Calculated properties

Ti2CSe (P63/mmc) by r²SCAN → net magnetic moment μ 0.0 μB/atom
ordered Rb0.5K0.5I (Fm-3m) by r²SCAN+rVV10 → volumetric mass density 3.93 g/cm3, E_compound − E_competing phases 25 meV atom⁻¹, cohesive energy 2.84 eV atom⁻¹
Th2CeO6 (P-3m1) by HSE06 → calculated minimum direct energy gap 3.65 eV
Li2SeCl6 (P-31m) by r²SCAN → volumetric mass density 2.67 g/cm3, E_compound − E_competing phases 105 meV atom⁻¹, cohesive energy 2.56 eV atom⁻¹